Simulation summary

We ran LDA on wurtzite SiGe (space group P63mc) and found that its average volume per atom is 21 Å^3/atom.
When AlSb (space group Pmmn) ((100) plane strained biaxially by -1.6%) is calculated with PBEsol, the wavenumber of the lowest-lying optical phonon at the Brillouin zone centre (negative if imaginary) is -34.55 1/cm.
When PtCuAl3 (space group I4mm) is calculated with r²SCAN (remark: doubtful: it includes the strain energy of another functional's geometry), the enthalpy of formation is -0.4 eV per atom.
We ran PBE+D3(BJ) on VSnS4 (space group P2/m) (+1.5% biaxial strain in the (100) plane) (remark: not the ground state) and found that its net magnetic moment μ is 0.0 μB per atom.
When CdZnSSe (space group P3m1) (-1.2% [0001] uniaxial strain) is calculated with Stillinger-Weber (force field), the average volume per atom is 24 Å^3/atom.
When BaSrHfTiO6 (space group Pmmm) ((100) plane strained biaxially by -2%) is calculated with PET-OMAD-S (machine-learned potential), the E_strain is 12.85 meV atom⁻¹ and the ⟨σ_∥⟩ (tension positive) is -8.232 GPa.
When zinc-blende AlP (space group F-43m) is calculated with PBEsol+D3(BJ), the reciprocal of the direction-averaged inverse hole effective mass is 0.349 m0.
We ran SevenNet-l3i5 (machine-learned potential) on Ir5Co3Al8 (space group Pmmm) and found that its wavenumber of the lowest-lying optical phonon at the Brillouin zone centre (negative if imaginary) is 68.35 1/cm.